DFT results

formula; case; functional; remark; hole mass (harmonic mean over directions) [m_e]
GeSb2SeTe3; two-dimensional crystal, +2% uniaxial strain along the shortest lattice vector, other dimensions fixed; DFT-PBE; doubtful; 0.607